DFT results

At the r2SCAN with HSE06 band edges level, a Sb_Ge center in Cd1 Cu2 Ge1 S2 Se2 in C2 shows a transition level ε(1+/0) measured from the VBM of 0.79 eV, a transition level ε(1+/0) measured down from the CBM of 0.41 eV, a transition level ε(0/1−) measured from the VBM of 1.16 eV and a transition level ε(0/1−) measured down from the CBM of 0.04 eV.
At the r2SCAN with HSE06 band edges level, a Co_Hg center in As1 F1 Hg2 O4 in C2/c (Wyckoff site 8f, x = 0.15, y = 0.39, z = 0.84) shows a transition level ε(1+/0) measured from the VBM of 1.39 eV and a transition level ε(1+/0) measured down from the CBM of 0.82 eV.